We ran PBE+D2 on Si₅Ge₃ [P4̄3m, #215] (at 1 GPa) and found that its average volume per atom is 20.4 Å³/atom. When rhombohedral Sb [R-3m] (-1.2% uniaxial strain along [0001]) is calculated with PBEsol, the total energy per atom referenced to zero strain is 0.705 meV/atom and the longitudinal stress in uniaxial tension (+) or compression (−) is -0.545 GPa. When SrEuP2 [P-62m] is calculated with PBE+U, the magnetic moment per atom is 1.75 μB/atom. When TiZr₂HfN₂ [Amm2, #38] is calculated with PBEsol, the E_f is -1.40 eV atom⁻¹. We ran SevenNet-0 (machine-learned potential) on SnMg₂SiSb₄ [I4̄, #82] (remark: without LO-TO splitting) and found that its ω_max(Γ) is 280 1/cm. When AlGaIn₂N₄ [Cm, #8] (under uniaxial strain of +2.25% in the [100] direction, other dimensions fixed) is calculated with PBE, the conduction-band effective mass is 0.09 m0. We ran PBE on Ni₅PtMn₂ [Pmmm, #47] (uniaxial strain ε = +2% along [100]) and found that its magnetic moment per atom is 1.16 μB/atom. When InGa₂Sb₂As [P3m1, #156] (at 6 GPa) is calculated with GW (G₀W₀@PBE), the theoretical VBM–CBM gap is 0.87 eV. When CaPbZrTiO6 [Aem2] is calculated with r2SCAN (remark: doubtful: it includes the strain energy of another functional's geometry), the relative energy vs. Pm ordering is 3.441 meV/atom. When SnNaN [P6₃mc, #186] is calculated with RPBE, the bulk modulus B is 45 GPa. When B₅P₃As₂ [R3m, #160] (uniaxial strain ε = -3% along [0001]) is calculated with HSE06, the theoretical Eg^dir is 3.446 eV. When V₂TiHfN₄ [P2/m, #10] is calculated with PBE (remark: doubtful: it includes the strain energy of another functional's geometry), the E_f is -1.41 eV atom⁻¹. We ran LDA on AlLuO₃ [R3̄, #148] (same cell size and shape as ScAlO₃) (remark: doubtful) and found that its reciprocal of the direction-averaged inverse hole effective mass is 1.444 m0. When TaNb [Pm-3m] (on the lattice of TaW) is calculated with PBEsol, the mean nearest-neighbour distance is 2.779 angstrom and the mean distance d_avg of the 8 nearest atoms from the Nb site is 2.779 angstrom. We ran PBEsol on a 2D sheet of In₆TeS₅ (uniaxial strain of +1.5% parallel to the shortest primitive vector, no Poisson relaxation) and found that its mean nearest-neighbour distance is 2.548 angstrom, its z_max − z_min of the atomic positions is 5.465 angstrom, its shortest S–neighbor distance in the first coordination shell is 2.512 angstrom and its longest S–neighbour distance in the first coordination sphere is 2.542 angstrom. When C2GeSi [C2/m] is calculated with PBE, the average volume per atom is 11.4 Å³/atom.